When AuRhSr6Ba2 [Fm-3m] is calculated with r2SCAN meta-GGA, the calculated band gap is 0.00 eV.